When the tetragonal MoTa8 (100) surface [I4/mmm] (14.7 Å film) is calculated with HSE06, the calculated electronic band gap is 0.00 eV. We ran HSE06 on orthorhombic DyGaPt [Pnma] and found that its calculated electronic band gap is 0.00 eV. We ran PBEsol on the (100) surface of Ca2Pd2Au3 [C2/m] (13.4 Å film) and found that its calculated electronic band gap is 0.00 eV. When monoclinic AuPd4Sn [Pm] is calculated with r2SCAN, the calculated electronic band gap is 0.00 eV.